Calculated properties

Crystal, Symmetry, Case, Theory, Remark, Result
wurtzite aluminum nitride, -, "B incorporated on the Al sublattice neighboring S incorporated on the N sublattice, charge 0, spin 1/2, about Cs symmetry, nucleus: Al with 4 N at 1.87 to 1.93 Å, 3.09 Å from the atom with the most spin, mean of 2 alike", r²SCAN on HSE06 geometries, "this charge is never the stable one; the sign means little, as η is near 1", quadrupole coupling eQVzz/h of ²⁷Al 1.61 MHz
alpha-Al2O3, R-3c, "C on Al's site next to Ge on Al's site, charge -1, spin 1/2, about C3 symmetry, nucleus: Al with 6 O at 1.89 to 1.94 Å, 2.95 Å from the atom with the most spin", PBEsol on HSE06 geometries, this charge is never the stable one, quadrupole coupling eQVzz/h of ²⁷Al 0.78 MHz; net spin on the atom (in its Voronoi cell) 0.013 electrons